Calculated properties

Within MACE-MPA-0 (machine-learned potential), NiO (R-3m) (sheared by +1.8% between the [11-20] and [1-100] axes) is found to have a highest zone-center phonon frequency of the computed cell of 466.5 1/cm, a strain energy of 1.138 meV atom⁻¹ and a shear stress of 2.103 GPa. Experiment gives unstrained MnS (α, Fm-3m) an ordered moment of 5 μB (for Mn, low temperature, neutron diffraction). Within PBE, MnS (R-3m) (using the MnSe cell parameters) is found to have a highest zone-center phonon frequency of the computed cell of 233.7 1/cm and a maximum atom-resolved spin moment of 4.303 μ_B. Within MACE-MPA-0 (machine-learned potential), BaPbZrNbO6 (P4/nmm) is found to have a highest zone-center phonon frequency of the computed cell of 661.8 1/cm and a configurational energy (F-43m ordering taken as zero) of 1.771 meV atom⁻¹. BaLi2SnSe4 (P-421m) was studied in PET-OMat-S (machine-learned potential), where its highest zone-center phonon frequency of the computed cell equals 355.0 1/cm and its configurational energy (I-42m ordering taken as zero) equals 246.2 meV atom⁻¹.